Q: What does HSE06 on r2SCAN geometries give for an O atom (bonded to 1 In, 1 Ga and 1 Zn; 2.95 Å from the defect) at an O vacancy (charge +2; the missing O was bonded to 2 Ga and 2 Zn; nearest metals Zn at 1.8 Å, Zn at 2.5 Å, Ga at 2.5 Å, Ga at 2.6 Å and Zn at 3.5 Å) in low-density a-InGaZnO4 (ρ = 5.24 g/cm³) (remark: such values missed their lab check; a learned potential made the glass; includes a lasting rearrangement of the glass)?
A: The quadrupole coupling C_Q of ¹⁷O is 4.82 MHz.

Q: What does B2GP-PLYP-D3(BJ)//ωB97X-D3(BJ) give for the gas-phase reaction e + BH2(PH3) → PH3⁺ + BH2 + 2e (remark: not checked against measurements)?
A: The thermochemical threshold energy at 0 K is 11.15 eV.

Task: estimate the rev-vdW-DF2//r2SCAN+rVV10 result for tetrakis(dimethylamido)hafnium adsorbed on a full inhibitor layer of thiophene (bound by thiophene → C4H3S* + ½ H2; 4.7 per nm²), less one molecule per cell, on clean Cu(111) (A = 1.48 nm² per cell) (remark: not checked against measurements).
Answer: molecular adsorption energy (negative if bound) -0.69 eV

Task: estimate the rev-vdW-DF2//r2SCAN+rVV10 result for the removal of one surface atom as SiF4(g) on Si(100) 2×1 with both atoms of every dimer bearing one H, after 5.1 HF per nm² have adsorbed (surface area of 1.18 nm² per cell) (remark: not checked against measurements; a rebuilt layer, which a real surface needn't reach; an upper bound).
Answer: removal energy (at the easiest site found, with any ligands taken from the surface) 1.00 eV

Q: What does LDA give for the tetragonal polymorph of HfO2 (P42/nmc) with silicon replacing 6.25% of the host cations (lattice-matched to the polar phase's (001) plane under +3% biaxial strain, own minimum-energy orientation, cation disorder from a single Hf30Si2O64 SQS) (remark: the same calculation in r2SCAN+rVV10 missed its lab check; the tetragonal cell is distorted, and is tetragonal only on average)?
A: The mean static permittivity (at fixed strain) is 19.6, the static permittivity normal to the film (at fixed strain, with its fourfold axis in the film's plane) is 21.1, the lowest principal static permittivity (at fixed strain) is 17.3, the middle principal static permittivity (at fixed strain) is 20.3 and the highest principal static permittivity (at fixed strain) is 21.2.

Q: What does HSE06-D3(BJ)//r2SCAN+rVV10 give for the etch step HF(g) → F (on 1 Hf) + H (on 1 O) (HF splitting its H-F bond, starting over Hf and O) on hydroxylated monoclinic HfO2(-111), with 2.3 terminal OH and 2.3 bridging OH per nm² (1.31 nm² cell) (remark: not checked against measurements)?
A: The reaction energy (from the separated reactants to the product) is -1.64 eV.

Task: estimate the r2SCAN result for a cadmium dopant on a silicon site in zinc-blende SiGe (ordered-alloy cell, N↑ − N↓ equivalent to 2 μB with defect charge 0 and 1 μB with defect charge -1) (remark: the spin is unsure; less sure for a partly filled level; the carrier changes its orbital on the way; such barriers missed their lab check, and real ones can be far lower).
Answer: Marcus capture barrier (electron capture at charge 0) 1.76 eV and Marcus capture barrier (hole capture at charge -1) 0.21 eV

Q: What does optB88-vdW//rev-vdW-DF2 give for the reaction Co(CO)4(g) + SiH2Cl2(g) → CoSi(s) + 4 CO(g) + 2 HCl(g) (remark: this method missed its lab check, putting depositions too far uphill)?
A: The electronic reaction energy is 2.80 eV, the reaction free energy with each gas at 1 bar (200 °C) is 0.17 eV, the reaction free energy with each gas at 1 bar (300 °C) is -0.33 eV and the reaction free energy with each gas at 1 bar (400 °C) is -0.83 eV.

Task: estimate the r2SCAN+rVV10 result for rocksalt MgO with 3 Mg replaced by Be in a supercell of 16 formula units (single SQS, zero stress, space group P1, pseudocubic axes with a ≤ b ≤ c) (remark: not checked against measurements; includes local shifts around the defects).
Answer: mean polar displacement of Mg along a 0.019 Å, mean polar displacement of Mg along b 0.015 Å, mean polar displacement of Mg along c 0.043 Å and ionic polarization from formal charges 23.0 μC/cm²

Task: estimate the ωB97M(2)//PBE0-D3(BJ) result for the gas-phase reaction GaH2(NH2) → GaH + NH3 (remark: not checked against measurements).
Answer: activation enthalpy at 298 K (one step) 269.3 kJ/mol

Task: estimate the rev-vdW-DF2 result for CH2CH(ads) → CH2C(ads) + H(ads) on the Ru(10-15) surface.
Answer: C-H distance in the transition state (breaking bond) 1.53 Å, magnitude of the transition state's imaginary frequency (rigid slab) 753 cm-1, net Bader charge on the adsorbate in the transition state -0.55 e and zero-point correction to the forward barrier -0.02 eV

Q: What does r2SCAN ΔSCF on r2SCAN+rVV10 geometries give for an F atom (bonded to P; one of 5 alike) of intact adsorbed PF5 on hydroxylated α-cristobalite SiO2(101) (single silanols, 4.9 OH/nm²) (surface coverage 0.61 nm⁻²) (remark: its lab check passed, but had no case like this; at best metastable, as a reacted form is lower)?
A: The core-level F 1s binding energy (from the vacuum level of the adsorbate-free surface, calibrated to one measured line) is 693.08 eV.

Task: estimate the r2SCAN-D4/SMD//B3LYP-D4 with no outer waters result for the aqueous conversion of [Fe(C2H7NO)(H2O)4]²⁺ (octahedral, quintet, ligand bound by 1 alcohol OH and 1 amine N, protonated at coordinated alcohol O) to [Fe(C2H7NO)(H2O)5]²⁺ (octahedral, quintet, ligand bound by 1 amine N, protonated at alcohol O) (balanced by liquid water; ligand, in any protonation state: ethanolamine) (remark: not checked against measurements).
Answer: standard Gibbs energy change at 25 °C 11.5 kJ/mol

Q: What does r2SCAN give for RhAl [No. 221] (remark: not checked against measurements)?
A: The bulk ballistic conductance per area at 300 K (along [001]) is 0.469 ×10¹⁵ S/m².

Task: estimate the r2SCAN-D4//PBE0-D3(BJ) result for the gas-phase reaction BH3(thf) → BH3 + THF (thf: tetrahydrofuran) (remark: this method missed its lab check).
Answer: bond dissociation enthalpy at 298 K 92.5 kJ/mol

Task: estimate the PBEsol on HSE06 geometries result for a carbon dopant on an oxygen site in alpha-Al2O3 (charge +3, spin 1/2, about C1 symmetry, nucleus: Al with 5 O at 1.76 to 2.07 Å and 1 C at 2.16 Å, 2.16 Å from the atom with the most spin).
Answer: net spin on the atom (in its Voronoi cell) 0.038 electrons

Q: What does r2SCAN with HSE06 band edges give for a cerium dopant on a zirconium site in HfZrO4 [No. 4] (atomically ordered alloy) (remark: not checked against measurements)?
A: The zero phonon line (hole capture at charge -1) is 3.67 eV, the relaxation energy (hole capture at charge -1) is 0.83 eV, the mean phonon energy (hole capture at charge -1) is 72 meV, the lower bound on the Huang Rhys factor (hole capture at charge -1) is 11.6, the classical barrier to nonradiative capture (hole capture at charge -1) is 2.43 eV and the emission width at 300 K (hole capture at charge -1) is 0.61 eV.

Task: estimate the r2SCAN+rVV10 result for a free-standing (110) film of 8 cation layers cut from polar orthorhombic (Pca21) ZrO2 (polar axis c, with 1 × (O added as a peroxide) on each face per 37 Å² cell) (remark: not checked against measurements).
Answer: mean bond length in cation layer 1 (counted from the surface, mean of both faces) 2.102 Å, mean bond length in cation layer 2 (counted from the surface, mean of both faces) 2.154 Å, mean bond length in cation layer 3 (counted from the surface, mean of both faces) 2.150 Å and mean bond length in cation layer 4 (counted from the surface, mean of both faces) 2.141 Å

Task: estimate the PBE0-D3(BJ)//ωB97X-D3(BJ) result for the reaction SiH(NH2)3(g) → Si(NH2)3(g) + H(g) (remark: not checked against measurements).
Answer: bond dissociation energy at 0 K 3.83 eV

Task: estimate the scalar-relativistic r2SCAN result for a free pair of neutral zirconium and rhenium atoms (interaction energy as a fraction of the bare internuclear repulsion, lowest state identified) (remark: not checked against measurements).
Answer: screening function (0.8 Å apart) 0.0113, screening function (0.9 Å apart) 0.00761 and screening function (1 Å apart) 0.00506

Q: What does B2GP-PLYP-D3(BJ)//ωB97X-D3(BJ) give for gaseous RuI4 (name: ruthenium tetraiodide) (remark: not checked against measurements; a ground state's spin is unsure)?
A: The adiabatic electron affinity is 3.02 eV.

Q: What does rev-vdW-DF2//r2SCAN+rVV10 give for Mo(110), with half a layer of O in threefold hollows (2×1), after adsorbing 21.5 F per nm² (1.12 nm² cell) (remark: a rebuilt layer, which a real surface needn't reach; r2SCAN+rVV10 missed its lab check on level shifts)?
A: The work function is 6.63 eV and the change in work function from the unmodified surface is 1.30 eV.

Task: estimate the transition-state theory on ωB97M(2)//PBE0-D3(BJ) with Lindemann falloff result for the gas-phase reaction cyclo[CH(SiH3)CHCHCHCH] → cyclo[C(SiH2)CHCHCHCH] + H2 (remark: the same calculation in ωB97M-V missed its lab check on main-group rates).
Answer: log10 of the rate constant in s⁻¹ (300 °C, in 100 Pa of N2) -15.3

Task: estimate the ωB97X-D3(BJ) result for gaseous Co(OMe)⁻ (quartet, anion of: methoxocobalt).
Answer: zero-point energy 1.078 eV, lowest harmonic wavenumber 69 cm-1 and highest harmonic wavenumber 2925 cm-1